Computed values

Within HSE06 (relaxed in HSE06), F_i in a-InGaZnO₄ (quench rate 270 K/ps) (fluoride site in the -1 state, F–cation distances 2.05 Å (Ga), 2.07 Å (Ga), 2.12 Å (Zn), E_F at the CB edge, w.r.t. ½F₂) (remark: a learned potential made the glass; not checked against measurements; one site in one model; includes a lasting rearrangement of the glass) is found to have an energy of formation for charge state -1 of -3.26 eV.
Mo(OH)Cl adsorbed on the Mo/N-terminated (001) surface of β-Mo₂N was studied in r²SCAN+rVV10//rev-vdW-DF2 (remark: the same calculation in rev-vdW-DF2 missed its lab check), where its formation energy relative to Mo(s), HCl(g), H₂O(g) and H₂(g) equals -2.29 eV.